formula & space group & method & remark & result \\
\hline
Ti$_2$Ni$_2$RhPtAl$_2$ & P$\bar{4}$m2 & DFT-r2SCAN & - & nearest neighbours (Ti–Ni) 2.59 Å; nearest neighbours (Ti–Rh) 2.59 Å; nearest neighbours (Ni–Al) 2.60 Å; nearest neighbours (Pt–Al) 2.62 Å \\
Nb$_5$AlAs$_2$ & I4/mcm & DFT-r2SCAN & - & states at the Fermi level 0.47 per eV per atom \\
Au$_4$In$_2$Bi$_3$ & C2/m & r2SCAN+rVV10 & - & energy of formation 0.0 eV/atom \\
Yb7Ni4Sn13 & P4/m & DFT-r2SCAN & metallic, and in good metals electrons carry most of the heat & bulk over shear modulus 1.97; longitudinal sound speed 3.59 km/s; transverse sound speed 1.98 km/s; mean sound speed 2.20 km/s; Debye temperature 230 K; minimum lattice thermal conductivity 0.51 W/(m K) \\